Within HSE06 without spin-orbit coupling, over all directions, chalcopyrite ZnSiAs2 (I-42d) (carriers: electrons) is found to have a mean electron mass of 0.35 electron masses.